Calculated properties

| Compound | Symmetry | Case | Functional | Remark | Result |
|---|---|---|---|---|---|
| reaction CH4* → CH3* + H* on Si-terminated tetragonal MoSi2(112) precovered with 6.5 CH3 per nm² | - | 1.24 nm² cell | harmonic transition-state theory on r2SCAN+rVV10//rev-vdW-DF2 | the same calculation in rev-vdW-DF2 missed its lab check on clean surfaces' barriers; the layer has a lower arrangement that the search missed; the surface itself rearranges; may include a further rebuilding of the surface | log10 of the reactive sticking coefficient at 300 °C, neglecting site blocking by the layer -19.2 |
| HfZrO4 | Pc | interstitial N, net spin 0 μB at charge +3 and 1 μB at charge +2, in a metastable form at charge +3 | r²SCAN | - | mass-weighted structural difference ΔQ = (Σ mi ΔR_i²)^½ between charge states +3 and +2 2.61 amu^½ Å; maximum atomic displacement between charge states +3 and +2 0.31 Å |
| lone Cs adatom on a suspended 1H-MoS2 sheet, one layer thick, with a 21.8° tilt boundary of pentagons and heptagons with S-S bonds | - | at the transition state for passing through | r2SCAN+rVV10 | the spin state depends on the k-mesh | atomic moment of cesium by Hirshfeld analysis 0.04 μB; spin moment of the whole cell (N↑ − N↓) 3 μB |
| wurtzite AlN | - | Y(Al)-Zr(Al), charge +1, atom: Y with 5 N at 2.15 to 3.04 Å, part of the defect | PBEsol ΔSCF on r2SCAN geometries | such values missed their lab check, which had only other elements | Y 3d core-level shift with respect to Y_Al in the 0 charge state 0.55 eV |
| Ru(C5H4C2H5)2 adsorbed on a bare Al(111) slab | - | coverage 0.91 per nm², intact | r2SCAN+rVV10 | - | shortest nonbonded distance from H of the adsorbed species to Al of the substrate surface 2.93 Å |
| In–As bond cleavage in In(OH)2(H2O)-AsH2 (a cluster model of InAs) by HCl in aqueous solution | - | 3 further explicit waters, etchant at 1 mol/L, its parts already together, a path on which the metal first binds the new group | LC-ωPBE-D3(BJ)/SMD//B3LYP-D4 | this method missed its lab check; in ωB97M-V/SMD it lies below a neighboring minimum, so is no barrier from that side; includes the metal's uptake of water; the metal may hold too few waters | TS3 free energy vs. free reactants (In-As bond rupture, 25 °C) -30.1 kJ mol⁻¹ |
| In at the Σ7 (0001) twist grain boundary in hcp Ru | - | one solute atom per 1.33 nm² | r²SCAN | not checked against measurements | E_seg^FS (substitutional site in bulk Ru → most stable site on either fracture surface, negative = bound) -2.57 eV |
| α-Al2O3 | R-3c | C on Al's site next to Cl on O's site, in its lowest form at each charge | HSE06 | not checked against measurements | relaxation volume for q = +1, EF at the VBM 10.6 Å^3; V_rel (q = +1, EF = CBM) 18.8 Å^3 |
| β-Ga2O3 | C2/m | Pd on Ga's site, charge 0, spin 1/2, on the Ga site with 6 O at a mean 2.00 Å, about C1 symmetry, nucleus: O with 3 Ga at 1.88 to 2.13 Å and 1 Pd at 2.00 Å, 2.0 Å from the atom with the most spin | HSE06 | - | isotropic part of the ¹⁷O hyperfine tensor -11.2 MHz; A_dip(¹⁷O) (A∥ = A_iso + 2A_dip) -2.59 MHz; atomic spin population (Voronoi partitioning) 0.010 electrons; PAW-sphere s spin population of the atom 0.001 electrons; p-orbital spin population in the atom's PAW sphere 0.008 electrons |
| cleavage of the Ge–Ge bond in GeH2(GeH3)-GeH3 (Ge cluster model) by HF in aqueous solution | - | 4 further explicit waters, etchant at 1 mol/L, direct path with no adduct | ωB97M-V/SMD//B3LYP-D4 | this method missed its lab check; a structure keeps a stray imaginary mode; ωB97M-V's barriers for Ge and SiGe are far above those from measured etch rates | gas-phase electronic contribution to the activation free energy at 25 °C 135.3 kJ mol⁻¹; continuum solvation contribution to ΔG‡ at 25 °C -20.6 kJ mol⁻¹; zero-point correction to the Gibbs free energy barrier at 25 °C -9.2 kJ mol⁻¹; thermal enthalpy term ΔH‡_therm of the Gibbs energy of activation at 25 °C 5.0 kJ mol⁻¹; −TΔS contribution to ΔG‡ at 25 °C 42.0 kJ mol⁻¹ |
| amorphous InGaZnO4 with 6.9 OH per nm² | - | etch step *Zn + *OH + HF(g) → *Zn-F + H2O(g) (HF turning OH into H2O, with its F going to Zn), 1.16 nm² cell | ωB97M-V//r2SCAN+rVV10 | not checked against measurements; a better way to the gas may need less; one patch of a glass that a learned potential made; the saddle covers only part of the step; the surface is metastable, as it has a lower form | largest cumulative energy rise from any state to a later one on the reaction and desorption pathway 1.50 eV |
| β-Si3N4(0001) with 6.0 OH and 6.0 NH per nm², after replacing 2.0 OH per nm² by Br | - | 1.50 nm² cell | r2SCAN+rVV10 | the starting surface has a lower form | mean Bader charge before modification of surface Si bonded to 1 Br of the added atoms 3.25 e; mean QTAIM (Bader) atomic charge of surface Si in the modified surface, 1 added Br attached 3.12 e; starting mean length of the surviving Si–N back bonds at surface Si to which 1 added Br will be bonded 1.724 Å; average length of the unbroken Si–N back bonds after surface modification, for surface Si atoms with 1 added Br attached 1.717 Å |